DFT results

| Formula | Space group | Case | experimental value | Functional | Remark | Result |
|---|---|---|---|---|---|---|
| PtAu2Sn3 | R-3c, #167 | Ga atom occupying a Sn lattice site (GaSn), 1 in 12 | - | hybrid DFT (HSE06) | - | density of states within about 0.4 eV of the Fermi level 0.299 states/eV per atom |
| ScPd2Ga | Fm-3m | (110) surface, 20.0 Å film | - | LDA (VWN) | doubtful: it includes the strain energy of another functional's geometry | surface energy 1.47 J/m² |
| IrPd7 | Fm-3m, #225 | neutral Ir-on-Pd antisite defect (IrPd) (next to 12 Pd), 32-atom cell, Ir-rich | - | DFT (r2SCAN) | - | formation energy 0.70 eV |
| CaPSe3(100) surface | P21/c, #14 | 11.3 Å film | - | DFT-PBEsol | - | electron affinity 3.48 eV |
| magnesium hexafluorostannate | R-3, #148 | - | - | hybrid DFT (HSE06) | - | theoretical smallest direct gap 7.694 eV |
| Zr3C2 | R-3m | - | - | rev-vdW-DF2 | - | density of states within about 0.4 eV of the Fermi level 0.540 states/eV per atom |
| In5Ga3Se7S | P1, #1 | neutral interstitial Se (Se(i)), 32-atom cell, from the pure elements | - | DFT (LDA) | doubtful: it includes the strain energy of another functional's geometry | formation energy 1.72 eV |
| Ru2IrCo | P-6m2 | (11-20) surface, 5.3 Å film | - | DFT (r2SCAN) | - | surface energy 3.00 J/m² |
| GdCo4B | P6/mmm | neutral Gd vacancy (20-fold site), 36-atom cell | - | DFT-PBEsol | doubtful: a reported test of magnetic order or of stability may not show what is said of it | net spin moment of the cell 56.78 μB |
| SnGeSi2O8 | P2, #3 | Bi atom occupying a Sn lattice site (BiSn), 1 in 4 | - | SCAN+rVV10 | - | net spin moment of the cell 1 μB; largest spin moment on one atom 0.283 μB |
| ThRhSb(110) surface | F-43m, #216 | 11.7 Å film | - | hybrid DFT (HSE06) | - | ionization potential 3.71 eV |
| Ta2AgAl3(10-10) surface | P63/mmc, #194 | 13.4 Å film | - | r²SCAN+SOC | - | work function 4.27 eV |
| Co2Pd3Ni4(001) surface | C2/m, #12 | 5.5 Å film | - | DFT-PBEsol | - | surface energy 2.29 J/m² |
| Cd5HgSe4Te2 | Cm | neutral Te vacancy (next to 3 Cd and 1 Hg), 36-atom cell | - | hybrid DFT (HSE06) | - | mean outward shift of the defect site's first shell of neighbours -0.238 Å; largest shift of a host atom 1.782 Å |
| germania(100) surface | Pna21, #33 | 5.2 Å film | bulk GeO2 (rutile, P42/mnm): band gap = 4.68 eV | HSEsol | - | theoretical smallest direct gap 5.488 eV |
| HfPd3Al2(10-10) surface | P-3m1, #164 | 7.7 Å film | - | hybrid DFT (HSE06) | - | work function 3.57 eV |
| open-framework silicon (Si24) | - | Na at a substitutional site (NaSi) (site 2 of 3), 1 in 36 | - | BEEF-vdW | - | net spin moment of the cell 1 μB; largest spin moment on one atom 0.178 μB |
| BaSc2S3 | P-3m1 | - | - | hybrid DFT (HSE06) | - | theoretical band gap 0.00 eV |
| Mg2TiAu3 | P4/mmm | - | - | MACE-MPA-0 (machine-learned potential) | without LO-TO splitting | highest zone-center phonon frequency 238 cm⁻¹ |
| Hf2Rh2Au(100) surface | P4/mbm, #127 | 11.0 Å film | - | DFT-PBEsol | - | surface energy 1.96 J/m² |
| MgLa2Al7 | P-4m2, #115 | Pb atom occupying an Al lattice site (PbAl) (site 2 of 5), 1 in 28 | - | DFT (r2SCAN) | - | density of states within about 0.4 eV of the Fermi level 0.449 states/eV per atom |
| Pt2Ni2Cu5Al | C2, #5 | Mn atom occupying a Cu lattice site (MnCu) (next to 2 Al, 6 Cu, 2 Ni and 2 Pt), 1 in 15 | - | DFT (r2SCAN) | - | density of states within about 0.4 eV of the Fermi level 0.489 states/eV per atom; spin polarisation near the Fermi level -13.19 %; net spin moment of the cell 6.425 μB; largest spin moment on one atom 3.897 μB |
| IrRhCoCu | P3m1 | (11-20) surface, 7.9 Å film | - | optB88-vdW | - | work function 4.38 eV |
| V2Ru3 | I4/mmm, #139 | neutral vanadium monovacancy (v(V)), 25-atom cell, V-rich | - | PET-OMAD-S (machine-learned potential) | - | formation energy 2.21 eV |
| indium | I4/mmm, #139 | vanadium at a substitutional site, 1 in 32 | - | DFT (r2SCAN) | doubtful | substitution energy 0.88 eV |
| Mg3Y3IrCuZn | P3, #143 | neutral Y monovacancy (VY), 27-atom cell | - | DFT-PBEsol | - | density of states within about 0.4 eV of the Fermi level 0.739 states/eV per atom |
| In2GaAl5N8 | Cm, #8 | neutral Ga-on-In antisite defect (GaIn) (site 1 of 2), 32-atom cell, from the pure elements | - | r²SCAN+rVV10 | - | formation energy -1.44 eV |
| 3R β-CuCNS | R3m, #160 | Se atom occupying a Cu lattice site (SeCu), 1 in 16 | - | DFT (LDA) | doubtful: it includes the strain energy of another functional's geometry | substitution energy 2.52 eV |
| Cu2HfSe3 | P21/m, #11 | freestanding sheet, 2 layers | - | HSE06+D3(BJ) | - | mean electron effective mass 0.37 electron masses |
| La2YMn4Sn4 | Immm, #71 | - | - | HSEsol | not the ground state; doubtful: it includes the strain energy of another functional's geometry | energy of mixing from La3Mn4Sn4 and Y3Mn4Sn4 in the Immm structure 14.99 meV/atom |
| BaSrAg2Te2F2 | P4mm, #99 | Se atom occupying a Te lattice site (SeTe) (site 2 of 2), 1 in 8 | - | DFT-PBEsol | - | theoretical widest gap near the Fermi level 1.315 eV; theoretical gap between filled and empty levels 1.315 eV |
| AlB2-type yttrium diboride | P6/mmm, #191 | - | - | hybrid DFT (HSE06) | - | density of states within about 0.4 eV of the Fermi level 0.234 states/eV per atom |